{"formula": "(101) face of low cristobalite (SiO2) bearing 4.9 F atoms per nm²", "case": "etch step (*O)3SiF + CF3(g) → (*O)2SiF(CF3) + *O• (CF3• breaking the Si-O back bond, from the Si side), 1.63 nm² cell", "xc": "r2SCAN+rVV10", "remark": "charges from the smooth valence density", "sum of the Bader charges of the atoms from the gas phase at the TS [e]": -0.73, "Σq_Bader (gas-derived atoms, products adsorbed) [e]": -0.72}